AcO6PbTa (P-31c, No. 163) was studied in DFT (r2SCAN), where its electron effective mass m* equals 0.62 mₑ.

Within DFT (r2SCAN), F6HgKTl (P312, No. 149) is found to have an electron effective mass m* of 0.71 mₑ.